Task: estimate the DFT (PBEsol) result for rhombohedral CdInPSe (space group R3m, no. 160) (remark: without LO-TO splitting).
Answer: highest-frequency Γ mode without LO–TO splitting 302 1/cm

Task: estimate the DFT (PBEsol) result for tetragonal Y3Ni2Zn (space group P4/mmm, no. 123) (remark: without LO-TO splitting).
Answer: highest-frequency Γ mode without LO–TO splitting 185 1/cm

Q: What does MACE-MPA-0 (machine-learned potential) give for tetragonal RhCu2In (space group I-4m2, no. 119) (remark: without LO-TO splitting)?
A: The highest-frequency Γ mode without LO–TO splitting is 196 1/cm.

Q: What does DFT (PBEsol) give for rhombohedral ordered AlAs0.5Sb0.5 (space group R-3m, no. 166) (remark: without LO-TO splitting)?
A: The highest-frequency Γ mode without LO–TO splitting is 296 1/cm.